DFT results

Formula	Symmetry	Case	Functional	Remark	Electron affinity [eV]	measured
NdFe3(BO3)4	R32	(11-23) surface, ending in 2 O over B, half a plane of Fe, O, half a plane of O, Fe, half a plane of B, O, half a plane of O and O, from the bulk band edges	DFT-HSE06	4f levels left out	4.13	-
LiLa2IrO6	P21/c	(011) surface, ending in half a plane of Li over O, from the bulk band edges	DFT-r2SCAN	-	3.47	-
YScO<sub>3</sub>	Ibca	(101) surface, outermost layer YO<sub>2</sub>, subsurface O, from the bulk band edges	DFT-r2SCAN	-	0.89	-
BaReH<sub>9</sub>	P6<sub>3</sub>/mmc	(10-12) surface, outermost layer H, subsurface 2 H and 2 H, from the bulk band edges	DFT-HSE06	-	2.36	-
α-quartz-type GaAsO<sub>4</sub>	-	(01-12) surface, outermost layer O, subsurface O, from the bulk band edges	DFT-HSE06	-	4.19	-
MgNi2O4	I41/a	(110) surface, ending in O over Ni2O2, from the bulk band edges	DFT-HSE06	-	5.41	-
Zr<sub>2</sub>Ru<sub>3</sub>Sb<sub>2</sub>	R3m	(10-11) surface, outermost layer a half layer of Sb, subsurface Ru, Zr, Ru, Sb and Ru, from the bulk band edges	DFT-HSE06	-	2.87	-
alpha-GeTe	R3m	(11-20) surface, ending in GeTe over GeTe, from the bulk band edges	DFT-HSE06	-	3.90	GeTe (R3m): electron affinity 4.2 eV (2e+20 carriers per cm³, from Al-Al2O3-GeTe junction, tunnelling)
BaSr3Ti4O12	P4/mmm	(100) surface, ending in BaSr3O4 over Ti4O8, from the bulk band edges	DFT-HSE06	-	0.93	-
Sr<sub>2</sub>MnTe<sub>2</sub>F<sub>2</sub>	P-4m2	(201) surface, outermost layer Mn, subsurface Te, Sr, a half layer of F and Te, from the bulk band edges	DFT-r2SCAN	-	2.22	-
K<sub>3</sub>NdV<sub>2</sub>O<sub>8</sub>	P2<sub>1</sub>/m	(001) surface, outermost layer O (out of KVO<sub>2</sub>), subsurface KVO (out of KVO<sub>2</sub>) and 2 O, from the bulk band edges	DFT-HSE06	4f levels left out	2.77	-
YWN<sub>3</sub>	Ama2	(010) surface, outermost layer N, subsurface W, from the bulk band edges	DFT-HSE06	-	3.75	-
PbS	Cmcm	(010) surface, ending in Pb over S, from the bulk band edges	r2SCAN+rVV10	-	3.19	PbS (Fm-3m): electron affinity 4.6 eV (300 K)
ordered CaSe<sub>0.5</sub>S<sub>0.5</sub>	R-3m	(21-34) surface, outermost layer Ca<sub>2</sub>SeS, subsurface Ca<sub>2</sub>SeS, from the bulk band edges	DFT-HSE06	-	2.16	-
Ti3SnO8	Immm	(011) surface, ending in 2 O over 2 Ti, from the bulk band edges	DFT-r2SCAN	-	5.59	-
TiGe<sub>2</sub>O<sub>6</sub>	C2/c	(100) surface, outermost layer O, subsurface Ti, from the bulk band edges	DFT-HSE06	-	4.20	-